| Compound | Case | Theory | Remark | Core-level C 1s binding energy (from the vacuum level of the adsorbate-free surface, calibrated to one measured line) [eV] |
|---|---|---|---|---|
| hydroxyl-free, siloxane-reconstructed α-quartz SiO2(0001) surface | C atom (in C3H8N; bonded to 3 H and C) of the adsorbed product of the step Hf(NEtMe)4 → Hf(NEtMe)3* + NEtMe*, adsorbed at an areal density of 0.70/nm² | PBEsol ΔSCF on r2SCAN+rVV10 geometries | its lab check passed, but had no case like this; the product may have lower forms | 290.84 |